First-principles data

[RPBE//rev-vdW-DF2] the reaction cyclo[C(CH(CH3)2)CH2CH2C(CH3)CHCH]* → cyclo[C(CH(CH3)2)CHCH2C(CH3)CHCH]* + H* on Ru(10-15) (remark: not checked against measurements): reaction energy for separately adsorbed reactants and products = -0.41 eV
[ωB97M-V without VV10//ωB97X-D3(BJ)] gaseous ZnBr, name: zinc monobromide (remark: not checked against measurements): static isotropic electronic polarizability α_iso = 8.43 Å³
[LAK with a full core hole on r2SCAN geometries] amorphous form of InGaZnO4, O atom (of a hydroxyl; neighbours Ga at 1.98 Å (which has 5 O), In at 2.21 Å (5 O), In at 2.54 Å (6 O); H at 0.975 Å; 0.98 Å from the defect) at interstitial H (charge +1; as a hydroxyl; nearest metals Ga at 2.5 Å, In at 2.7 Å, In at 2.8 Å, Ga at 3.1 Å and In at 3.1 Å), broadened by 1 eV, energy scale aligned to the experimental peak of ZnO (remark: such values missed their lab check; a learned potential made the glass): O K-edge onset energy (σ = 0.25 Mb) = 534.06 eV, O K-edge XAS centroid (528–548 eV) = 538.94 eV, O K-edge NEXAFS peak position (1st of 2) = 536.1 eV, energy of the 2nd of 2 maxima in the oxygen K-edge X-ray absorption spectrum = 543.7 eV
[harmonic transition-state theory on optB88-vdW//rev-vdW-DF2] reaction SiOC(CH3)(CHC(CH3)(O))* → acac* + Si* on Ru/Si-terminated CsCl-type RuSi(110), acac: acetylacetonate (remark: the same calculation in rev-vdW-DF2 missed its lab check on barriers): log10 k_fwd (s⁻¹) at 200 °C = 4.7, log10 k_fwd (s⁻¹) at 300 °C = 6.0, log10 k_fwd (s⁻¹) at 400 °C = 7.0, log₁₀(k_−1/s⁻¹), reverse step, per site with θ = 1 for each reacting adsorbate, T = 300 °C = 10.4
[RPBE on rescaled r2SCAN geometries] additional O atom in a-Ta4N, in one cell, at the most stable site, with nearby atoms Ta 2.11, Ta 2.12, Ta 2.14, Ta 2.16, Ta 2.20 Å away, without zero-point energy (remark: not checked against measurements; a learned potential made the glass): dissolution energy per atom from gaseous triplet O2 at the most stable site = -3.58 eV
[r²SCAN] c-silicon, Rh_i, total magnetic moment 1 μB for q = 0 and 0 μB for q = -1: configuration-coordinate difference ΔQ between the q = 0 and q = -1 equilibrium geometries = 3.21 amu^½ Å, ΔR_max between charge states 0 and -1 = 0.29 angstrom
[GGA-PBEsol] Zr4Al3 (P6/mmm, No. 191), Zr_i (remark: the same calculation in r2SCAN missed its lab check on diffusion in compounds; its lowest form is Zr on Al's site plus Al interstitial; a lower path may exist): E_sp − E_unrec (∥ c), saddle point minus unreconstructed defect = 0.68 eV
[r2SCAN on r2SCAN+rVV10 geometries] bare W(110), surface W atom (bonded to 10 W, and to Cl of the adsorbate; level with the adsorbate-free surface's top heavy atom; one of 9 alike) beside reacted MoCl5 (split into Cl2Mo (on W) and 3 × Cl (on W)), coverage 0.88 per nm² (remark: other products may be lower): Bader charge on W in the ground state = 0.12 e, W Bader charge (core-hole state, incl. hole charge) = -0.44 e, highest minus lowest initial-state W 4f7/2 core-level shift (CLS) among like atoms = 0.09 eV